Simulation summary

r²SCAN+rVV10 gives HfTaMoSe6 (P3, #143) a mass per unit volume of 7.46 g cm⁻³, an energy relative to the most stable decomposition products of 82 meV per atom, a cohesive energy of 5.14 eV/atom and a DOS(EF) of 0.27 per eV per atom.